Simulation summary

* bare monoclinic HfO₂(1̄11) slab, one impact of a neutral 25 eV N atom, 0 K slab, normal-incidence trajectory whose line lies 0.80 Å from O 1.2 Å under the top and 1.59 Å from Hf 1.2 Å under the top: RPBE on r2SCAN geometries (remark: not checked against measurements; one trajectory, not a mean) lasting energy change (of the relaxed slab holding the N and whatever left it, at rest, over the untouched slab and the free projectile) -1.62 eV
* Si₃N₄ (amorphous, with F and NH, rearranged), one impact of a neutral 5 eV O atom, normal incidence, impact parameter 1.77 Å to H (0.7 Å above the top) and 1.30 Å to N (at the top), slab at 0 K: r2SCAN+rVV10 on r2SCAN geometries (remark: not checked against measurements; one trajectory, not a mean; a learned potential made the glass) lasting energy change (of the relaxed slab holding the O and whatever left it, at rest, over the untouched slab and the free projectile) -1.13 eV
* bare amorphous InGaZnO4, one impact of a neutral 25 eV Ar atom, incident along the normal, aimed at a point 0.1 Å from the middle of the widest gap between the top atoms, on a line that passes 1.13 Å from O 1.8 Å below the top and 1.83 Å from Zn 2.4 Å below the top, slab at 0 K: RPBE on r2SCAN geometries (remark: not checked against measurements; one trajectory, not a mean; a learned potential made the glass) lasting energy change (of the relaxed slab and whatever left it, at rest, over the untouched slab and the free projectile) 1.84 eV
* bare Mo(110), one impact of a neutral 5 eV F atom, incident along the normal, on a line that passes 0.87 Å from Mo at the top and 0.84 Å from Mo 2.1 Å below the top, slab at 0 K: RPBE on r2SCAN geometries (remark: not checked against measurements; one trajectory, not a mean) lasting energy change (of the relaxed slab holding the F and whatever left it, at rest, over the untouched slab and the free projectile) -4.48 eV